Calculated properties

cubic diamond (C), silicon–nitrogen defect pair (Si_C–N_C), q = -1, point group Cs; RPBE at r²SCAN's lattice; mean N–C distance (defect N to 2 C neighbours): 1.381 Å; Si-N bond distance at the defect site: 1.625 Å